First-principles data

bare β-Ga₂O₃ (010) surface, surface Ga atom (bonded to 4 O; 0.7 Å below the adsorbate-free surface's top heavy atom) beside reacted EtSH (split into C2H5S (on Ga) and H (on O)), surface concentration Γ = 0.73 nm⁻² by HSE06 ΔSCF on r2SCAN+rVV10 geometries (remark: its lab check passed, but had no case like this; the surface is metastable, as it has a lower form; its calibration, in a metal, may not carry over; other products may be lower) → core-level Ga 2p3/2 binding energy (from the vacuum level of the adsorbate-free surface, calibrated to one measured line) 1124.22 eV
clean amorphous InGaZnO₄ surface, surface Ga atom (bonded to 3 O, and to N of the adsorbate; 1.8 Å below the adsorbate-free surface's top heavy atom) beside intact adsorbed SiMe3(NHSiMe3), surface concentration Γ = 0.86 nm⁻² by r2SCAN ΔSCF on r2SCAN+rVV10 geometries (remark: its lab check passed, but had no case like this; one small patch, and a learned potential made the glass; its calibration, in a metal, may not carry over; a bond of the surface opens) → core-level Ga 2p3/2 binding energy (from the vacuum level of the adsorbate-free surface, calibrated to one measured line) 1123.09 eV
bare (10-10) face of GaN, surface Ga atom (bonded to 4 N; 0.8 Å below the surface's top heavy atom; one of 6 alike) by PBEsol ΔSCF on r2SCAN+rVV10 geometries (remark: its lab check passed, but had no case like this; its calibration, in a metal, may not carry over) → core-level Ga 2p3/2 binding energy (from the vacuum level, calibrated to one measured line) 1121.18 eV
a-SiO₂ with CH₃ bonded to surface Si at 4.1 groups/nm², Ga atom (in a molecule with no bond to the surface; bonded to 3 C) of intact adsorbed GaEt3, surface concentration Γ = 0.69 nm⁻² by r2SCAN ΔSCF on r2SCAN+rVV10 geometries (remark: its lab check passed, but had no case like this; one small patch, and a learned potential made the glass; its calibration, in a metal, may not carry over) → core-level Ga 2p3/2 binding energy (from the vacuum level of the adsorbate-free surface, calibrated to one measured line) 1121.25 eV
bare (110) face of NiAl, Ga atom (bonded to 3 Cl, and to Ni of the surface) of intact adsorbed GaCl3, surface concentration Γ = 1.08 nm⁻² by PBEsol ΔSCF on r2SCAN+rVV10 geometries (remark: its lab check passed, but had no case like this; its calibration, in a metal, may not carry over; at best metastable, as a reacted form is lower) → core-level Ga 2p3/2 binding energy (from the Fermi level, calibrated to one measured line) 1117.01 eV
silicon (100) surface in the 2×1 reconstruction with one chlorine atom bonded to each dimer atom, Ga atom (in C4H10Ga; bonded to 2 C, and to Cl of the surface) of reacted GaEt3 (split into C4H10ClGa (with Cl from the slab, with no bond to the surface) and C2H5 (on Si)), surface concentration Γ = 0.85 nm⁻² by PBEsol ΔSCF on r2SCAN+rVV10 geometries (remark: its lab check passed, but had no case like this; its calibration, in a metal, may not carry over; other products may be lower) → core-level Ga 2p3/2 binding energy (from the vacuum level of the adsorbate-free surface, calibrated to one measured line) 1122.44 eV